DFT results

triply charged cation [Fe(C2H6O2)(H2O)4]³⁺ in water, octahedral, sextet, ligand bound by 2 alcohol OH, protonated at coordinated alcohol O ×2; ligand, in any protonation state: ethylene glycol | B3LYP-D4/C-PCM with 12 explicit outer waters | mean bond length from Fe to the ligand's alcohol OH 2.074 Å | ⟨r(Fe–OH2)⟩ 2.021 Å | number of H-bonds donated to outer-shell waters 10 | count of accepted hydrogen bonds from outer-sphere water 2